DFT results

Q: What does DFT (r2SCAN) give for a neutral Ca self-interstitial in hexagonal CaPt3Cu2 (space group P6/mmm, no. 191) (36-atom supercell, referenced to the pure elements) (remark: doubtful)?
A: The formation energy is -0.07 eV.

Task: estimate the MS1 result for a neutral vanadium vacancy in trigonal VCl3 (space group P-31m, no. 162) (24-atom cell, V-rich growth conditions) (remark: doubtful: it includes the strain energy of another functional's geometry).
Answer: formation energy 6.84 eV

Q: What does DFT (PBEsol) give for a neutral As vacancy (next to 3 Ga and 1 In) in In6GaAs2Sb5 (space group Cm) (42-atom cell, from the pure elements)?
A: The formation energy is 1.74 eV.

Task: estimate the DFT (r2SCAN) result for a neutral Zn vacancy (site 3 of 4) in rhombohedral Cd3Zn4O7 (space group R3m, no. 160) (42-atom supercell, referenced to the pure elements).
Answer: formation energy 5.73 eV

Q: What does r2SCAN+D3(BJ)-ATM give for a neutral Cu vacancy (site 2 of 3) in monoclinic CaCu12 (space group C2/m, no. 12) (26-atom cell, Ca-rich growth conditions)?
A: The formation energy is 0.92 eV.

Task: estimate the DFT (r2SCAN) result for a neutral Ag vacancy (next to 9 Ag and 3 In) in trigonal Au3Ag5In4 (space group P3m1, no. 156) (48-atom supercell, referenced to the pure elements).
Answer: formation energy 0.58 eV

Q: What does DFT (r2SCAN) give for a neutral C self-interstitial in trigonal Ta2V2CN3 (space group P3m1, no. 156) (32-atom supercell, referenced to the pure elements)?
A: The formation energy is 1.22 eV.

Q: What does PET-MAD-S 1.6 (machine-learned potential) give for a neutral Sc vacancy in ScRuGa (space group P-62m) (27-atom cell, from the pure elements)?
A: The formation energy is 3.56 eV.

Task: estimate the DFT (PBEsol) result for a neutral Ge-on-Te antisite in Sc10Ge3Te3 (space group P-62m) (32-atom cell, from the pure elements).
Answer: formation energy 0.06 eV

Task: estimate the DFT (r2SCAN) result for a neutral Zn vacancy (site 5 of 6) in trigonal CdZn3S3Se (space group P3m1, no. 156) (48-atom supercell, referenced to the pure elements).
Answer: formation energy 4.21 eV

Task: estimate the r2SCAN+D3(BJ) result for a neutral Au vacancy in Sr4AuN2I (space group R-3m) (32-atom cell, from the pure elements) (remark: doubtful: it includes the strain energy of another functional's geometry).
Answer: formation energy 0.91 eV

Task: estimate the DFT (PBEsol) result for a neutral C vacancy (site 2 of 6) in monoclinic TiSi2C3 (space group Cm, no. 8) (48-atom supercell, referenced to the pure elements).
Answer: formation energy 2.48 eV

Q: What does DFT (r2SCAN) give for a neutral N-on-C antisite in CoCN2 (space group P63/mmc) (32-atom cell, from the pure elements)?
A: The formation energy is 1.40 eV.

Q: What does DFT (r2SCAN) give for a neutral Cd vacancy (site 3 of 3) in rhombohedral Cd3InAlO6 (space group R3m, no. 160) (33-atom supercell, referenced to the pure elements)?
A: The formation energy is 5.62 eV.

Q: What does DFT (r2SCAN) give for the neutral C interstitial in monoclinic YAu8Al4 (space group C2/m, no. 12) (26-atom supercell, referenced to the pure elements)?
A: The formation energy is 2.97 eV.

Task: estimate the DFT (r2SCAN) result for a neutral O vacancy in Sr2TiTaO6 (space group Fm-3m) (30-atom cell, from the pure elements).
Answer: formation energy 6.84 eV

Q: What does DFT (PBEsol) give for the neutral H interstitial in rhombohedral ZnSnO3 (space group R32, no. 155) (40-atom supercell, referenced to the pure elements)?
A: The formation energy is 0.74 eV.

Q: What does N12 give for a neutral O self-interstitial in monoclinic MgH4O2Br2 (space group C2/m, no. 12) (27-atom supercell, referenced to the pure elements)?
A: The formation energy is 0.70 eV.

Task: estimate the PET-OMat-S (machine-learned potential) result for a neutral Zr vacancy in Zr2PtPdGa2 (space group P-6m2) (36-atom cell, from the pure elements).
Answer: formation energy 2.16 eV

Task: estimate the DFT (r2SCAN) result for neutral antisite S on the In sublattice (4-fold site) in monoclinic In3GaTe3S (space group Cm, no. 8) (32-atom supercell, referenced to the pure elements).
Answer: formation energy 2.43 eV

Task: estimate the OFR2 result for a neutral Ir vacancy in monoclinic K2IrO4 (space group C2/m, no. 12) (28-atom supercell, referenced to the pure elements) (remark: doubtful: it includes the strain energy of another functional's geometry).
Answer: formation energy 7.33 eV

Task: estimate the PET-MAD-S 1.6 (machine-learned potential) result for a neutral Ge vacancy (site 3 of 3) in monoclinic SnGe5Te6 (space group Pm, no. 6) (24-atom supercell, referenced to the pure elements).
Answer: formation energy 0.09 eV

Q: What does r2SCAN+D3(BJ) give for a neutral Sr vacancy (5-fold site) in orthorhombic Sr5Sn3 (space group Fmmm, no. 69) (32-atom cell, Sn-rich growth conditions)?
A: The formation energy is 1.41 eV.

Task: estimate the SevenNet-0 (machine-learned potential) result for a neutral O vacancy in triclinic GaPOS3 (space group P1, no. 1) (36-atom supercell, referenced to the pure elements).
Answer: formation energy 3.44 eV